First-principles data

Task: estimate the r2SCAN meta-GGA result for rhombohedral Pt2NiTe2 (R-3m).
Answer: rigidity modulus 40 GPa and Young modulus 110 GPa

Q: What does r²SCAN+rVV10 give for InAl2Sb3 (Cmc21)?
A: The rigidity modulus is 28 GPa and the Young modulus is 72 GPa.

Task: estimate the r2SCAN meta-GGA result for tetragonal RaO2 (I4/mmm).
Answer: rigidity modulus 37 GPa and Young modulus 94 GPa

Q: What does r2SCAN meta-GGA give for cubic Ir7Ni (Fm-3m)?
A: The rigidity modulus is 207 GPa and the Young modulus is 519 GPa.

Q: What does r²SCAN+rVV10 give for trigonal Sc12CsSi2Te12 (P-3m1)?
A: The rigidity modulus is 34 GPa and the Young modulus is 85 GPa.

Q: What does r²SCAN+rVV10 give for monoclinic BeHg2Br2Cl2 (C2)?
A: The rigidity modulus is 6 GPa and the Young modulus is 16 GPa.

Q: What does r2SCAN meta-GGA give for tetragonal Tc3Si (P4_2/n)?
A: The rigidity modulus is 104 GPa and the Young modulus is 278 GPa.

Q: What does r²SCAN+rVV10 give for LiZn2GaS4 (Pmn21)?
A: The rigidity modulus is 29 GPa and the Young modulus is 76 GPa.

Task: estimate the r²SCAN+U result for rhombohedral Ni3ZnO7 (R-3).
Answer: rigidity modulus 50 GPa and Young modulus 131 GPa

Task: estimate the r²SCAN+rVV10 result for tetragonal Na2BH4Br (I4_1/a).
Answer: rigidity modulus 15 GPa and Young modulus 37 GPa

Q: What does r2SCAN meta-GGA give for monoclinic Co5Li2O10 (C2/m)?
A: The rigidity modulus is 49 GPa and the Young modulus is 125 GPa.

Q: What does r2SCAN meta-GGA give for rhombohedral ZrCr4N5 (R-3m)?
A: The rigidity modulus is 176 GPa and the Young modulus is 431 GPa.